Simulation summary

## Ca1 O8 P2 Sr2 (R-3m)
r²SCAN results
magnetic moment per atom: 0.00 μ_B/atom

## Cl1 Na1, (110) facet
r2SCAN+rVV10 results
surface energy: 0.40 J/m^2
lab value: Cl1 Na1 (Fm-3m): surface energy 0.3 J/m² (in air, splitting)

## MgAl2O4 spinel
SCAN results
ΔHf: -3.31 eV per atom
lab value: formation enthalpy -549.5 kcal/mol (spinel, 298.15 K, activity-corrected Al-Mg melt equilibrium)

## Ge2 Mn2 Y1 (I4/mmm), (103) facet
r²SCAN results
WF: 3.92 eV

## Pt7 Sc4 Si2 (Pbam), (010) facet
r²SCAN results
surface energy: 1.75 J/m^2

## Al1 Hf3 N1 (Cmcm)
r²SCAN results
magnetic moment per atom: 0.00 μ_B/atom

## La2 O2 Si1 (I4/mmm)
r²SCAN results
K0: 59 GPa

## F6 Mn2 Sr1 (Pnma), (301) facet
r2SCAN+U results
surface energy: 0.56 J/m^2

## D019 Fe3Ge (P63/mmc), (11-20) facet
r²SCAN results
WF: 4.20 eV

## trirutile Ta2VO6, (110) facet
r²SCAN results
surface energy: 1.15 J/m^2

## SrCu2Se2 (P-3m1)
derived from r2SCAN and from AFQMC on cohesion (with the RPA's size correction) results
AFQMC cohesive energy density: 0.1804 eV/Å³

## Ni5 O6 (C2/m)
PBEsol+DMFT at 600 K, paramagnetic results
DMFT instantaneous local magnetic moment: 1.879 Bohr magnetons
long-time μ_loc (DMFT): 1.83 Bohr magnetons
energy gap from paramagnetic DMFT: 0.3 eV